DFT results

Crystal & Space group & Functional & Result \\
\hline
HfIr3Si2 & P-3m1 & r2SCAN & calculated band gap 0.00 eV \\
LiMg2In & Cmcm, no. 63 & r2SCAN & volume 20.8 Å³/atom \\